| compound | symmetry | method | largest atom-resolved magnetic moment [Bohr magnetons] | saturation magnetisation μ_0M_s [T] | FM stabilisation energy against the most favourable competing order [meV per magnetic atom] |
|---|---|---|---|---|---|
| Cd8Zn3RhTe12 | P1 | r2SCAN+rVV10 | 1.45 | 0.00 | -34 |